Computed values

rev-vdW-DF2 predicts that the surface reaction SiCl$_2$OC(CH$_3$)(CHC(CH$_3$)(O))(ads) → SiClOC(CH$_3$)(CHC(CH$_3$)(O))(ads) + Cl(ads) on IrSi(011) with Si termination (b < a < c setting) (remark: this method missed its lab check) has an activation barrier relative to the adsorbed reactant of 0.13 eV. RPBE//rev-vdW-DF2 gives the reaction CH3C(C)C(CH)O* → CH3C(C)CO* + CH* on Ru(0001) an activation barrier relative to the adsorbed reactant of 0.47 eV. optB88-vdW//rev-vdW-DF2 gives the reaction cyclo[CH(O)CHCHCHCH]* → (Cp)* + O* on Rh(111) precovered with 9.9 O per nm² (in-plane cell area 1.01 nm²) (remark: the same calculation in rev-vdW-DF2 missed its lab check on clean surfaces' barriers; the layer rearranges into a higher form than its reference, and a lower one may exist; the search may have missed a lower arrangement of the layer) an activation barrier relative to the adsorbed reactant of 1.22 eV, an activation energy of the reverse reaction from the separately adsorbed products of 1.39 eV and a change in apparent activation energy relative to the clean surface, both measured from the gas phase of 2.59 eV. r²SCAN+rVV10//rev-vdW-DF2 predicts that SiI$_3$OC(CH$_3$)(CHC(CH$_3$)(O))(ads) → SiI$_2$OC(CH$_3$)(CHC(CH$_3$)(O))(ads) + I(ads) on NiSi$_2$(111) (Si-terminated) (remark: the same calculation in rev-vdW-DF2 missed its lab check; a lower, chelated state may have been missed) has an activation barrier relative to the adsorbed reactant of 0.68 eV. optB88-vdW//rev-vdW-DF2 gives the reaction Si2* → 2 Si* on Ru/Si-terminated CsCl-type RuSi(110) (remark: the same calculation in rev-vdW-DF2 missed its lab check) an activation barrier relative to the adsorbed reactant of 0.74 eV. r²SCAN+rVV10//rev-vdW-DF2 predicts that the surface reaction SiCl$_3$_ads → SiCl$_2$_ads + Cl_ads on C54-type TiSi$_2$(131) terminated by both Si and Ti atoms (axis convention a < b < c) (remark: the same calculation in rev-vdW-DF2 missed its lab check) has an activation barrier relative to the adsorbed reactant of 0.10 eV. r²SCAN+rVV10//rev-vdW-DF2 gives the reaction MoOCl2* → MoOCl* + Cl* on Si-terminated tetragonal MoSi2(112) (remark: the same calculation in rev-vdW-DF2 missed its lab check) an activation barrier relative to the adsorbed reactant of 0.14 eV. RPBE//rev-vdW-DF2 predicts that the surface reaction MoO$_2$Cl$_2$_ads → MoOCl$_2$_ads + O_ads on single-crystal Mo(321) (remark: it probably has a faster way to split) has an activation barrier relative to the adsorbed reactant of 0.30 eV and a transition-state level on the energy profile, with the gas-phase reactant as zero of -3.85 eV. optB88-vdW//rev-vdW-DF2 predicts that the reaction SiHCl2* → SiHCl* + Cl* on Si-terminated TiSi(210) (axes b < c < a) (remark: the same calculation in rev-vdW-DF2 missed its lab check) has an activation barrier relative to the adsorbed reactant of 0.13 eV. r²SCAN+rVV10//rev-vdW-DF2 gives the surface reaction SiH$_3$N(CH$_3$)$_2$(a) → N(CH$_3$)$_2$(a) + SiH$_3$(a) over Ni-terminated Ni$_2$Si(100) (δ phase, axes b < a < c) (remark: the same calculation in rev-vdW-DF2 missed its lab check; it probably has a faster way to split) an activation barrier relative to the adsorbed reactant of 0.93 eV and a transition-state level on the energy profile, with the gas-phase reactant as zero of -1.62 eV. rev-vdW-DF2 predicts that the reaction AlBr2I* → AlBr2* + I* on Al-terminated Al3Ta(110) (remark: this method missed its lab check) has an activation barrier relative to the adsorbed reactant of 0.37 eV and a transition-state level on the energy profile, with the gas-phase reactant as zero of -2.16 eV. rev-vdW-DF2 predicts that the decomposition of adsorbed SiCl$_2$N(C(CH$_3$)(NCH$_3$))(CH$_3$) to adsorbed SiClN(C(CH$_3$)(NCH$_3$))(CH$_3$) and adsorbed Cl over the Ni/Si-terminated (111) surface of NiSi (remark: this method missed its lab check) has an activation barrier relative to the adsorbed reactant of 0.52 eV. optB88-vdW//rev-vdW-DF2 predicts that the reaction AlH(CH3)F* → Al(CH3)F* + H* on Al/Rh-terminated RhAl(110) (remark: the same calculation in rev-vdW-DF2 missed its lab check) has an activation barrier relative to the adsorbed reactant of 0.06 eV and a transition-state level on the energy profile, with the gas-phase reactant as zero of -2.60 eV. optB88-vdW//rev-vdW-DF2 gives the reaction CH3N* → CH2N* + H* on Al-terminated Al3Ti(110) (remark: the same calculation in rev-vdW-DF2 missed its lab check) an activation barrier relative to the adsorbed reactant of 1.13 eV. rev-vdW-DF2 predicts that the formation of MoO(NH)* and HCl* from MoO(HCl)(NH)* on the Mo/N-terminated (001) facet of β-phase Mo$_2$N (remark: this method missed its lab check; the barrier may be far too high, as the path may not begin at the reactant's lowest pose; only an estimate, as no saddle converged) has an activation barrier relative to the adsorbed reactant of 0.97 eV. RPBE//rev-vdW-DF2 predicts that scission of SiF$_2$N(CH$_3$)$_2$* into SiFN(CH$_3$)$_2$* and F* on Si-terminated MnP-type RhSi(011) (cell axes ordered b < a < c) has an activation barrier relative to the adsorbed reactant of 0.68 eV. rev-vdW-DF2 gives the surface reaction CHCHCH$_2$O_ads → CCHCH$_2$O_ads + H_ads on single-crystal Co(0001) (remark: this method missed its lab check) an activation barrier relative to the adsorbed reactant of 0.26 eV. optB88-vdW//rev-vdW-DF2 gives the reaction Al(N(CH3)2)(Me-amd)* → Al(Me-amd)* + N(CH3)2* on Al/Ni-terminated NiAl(110) (Me-amd: N,N'-dimethylacetamidinate) (remark: the same calculation in rev-vdW-DF2 missed its lab check) an activation barrier relative to the adsorbed reactant of 1.09 eV. r²SCAN+rVV10//rev-vdW-DF2 gives the reaction TiCp(NH)* → TiCpN* + H* on N/Ti-terminated TiN(100) (remark: the same calculation in rev-vdW-DF2 missed its lab check; the barrier may be too low, as DFT didn't follow the whole path) an activation barrier relative to the adsorbed reactant of 1.14 eV. RPBE//rev-vdW-DF2 gives the reaction AlH(N(CH3)3)* → Al(N(CH3)3)* + H* on Al/Sc-terminated Al3Sc(111) an activation barrier relative to the adsorbed reactant of 0.32 eV. rev-vdW-DF2 predicts that the reaction C6H6* → cyclo[CCHCHCHCHCH]* + H* on Si-terminated Mo3Si(110) (remark: this method missed its lab check) has an activation barrier relative to the adsorbed reactant of 1.01 eV and a transition-state level on the energy profile, with the gas-phase reactant as zero of 0.49 eV. optB88-vdW//rev-vdW-DF2 predicts that the surface reaction CH$_3$NH_ads → CH$_3$N_ads + H_ads on Ti$_5$Si$_3$(0001), Si/Ti termination (remark: the same calculation in rev-vdW-DF2 missed its lab check; the program warned about an electronic state) has an activation barrier relative to the adsorbed reactant of 0.40 eV. optB88-vdW//rev-vdW-DF2 gives the surface reaction CH$_3$CHCH_ads → CH$_3$CCH_ads + H_ads on single-crystal Ir(111) (remark: the same calculation in rev-vdW-DF2 missed its lab check) an activation barrier relative to the adsorbed reactant of 0.38 eV. optB88-vdW//rev-vdW-DF2 gives HI_ads → H_ads + I_ads on TaSi$_2$(10-12), Si-terminated (remark: the same calculation in rev-vdW-DF2 missed its lab check) an activation barrier relative to the adsorbed reactant of 0.05 eV and a transition-state level on the energy profile, with the gas-phase reactant as zero of -0.33 eV. r²SCAN+rVV10//rev-vdW-DF2 gives hfac ligand transfer from SiH$_2$OC(CF$_3$)(CHC(CF$_3$)(O))* to the Cu(111) surface to give SiH$_2$* (hfac: hexafluoroacetylacetonate) (remark: the same calculation in rev-vdW-DF2 missed its lab check) an activation barrier relative to the adsorbed reactant of 0.57 eV. RPBE//rev-vdW-DF2 gives *SiFI3 → *SiFI2 + *I on CoSi2(111) (Si-terminated) (remark: the reactant is unbound in this method, so this means little) an activation barrier relative to the adsorbed reactant of 0.56 eV.